DFT results

Compound & Space group & Theory & Result \\
\hline
ZnGaAsS & No. 160 & Meep, on r²SCAN with the gap of HSE06 & wire-grid extinction ratio at 365 nm 12.8 dB; wire-grid transmittance at 365 nm 78 % \\
rhombohedral BaTiO$_{3}$ & - & r2SCAN & lattice thermal conductivity in its best direction at 300 K by the Boltzmann equation in r2SCAN 7.53 W/(m K) \\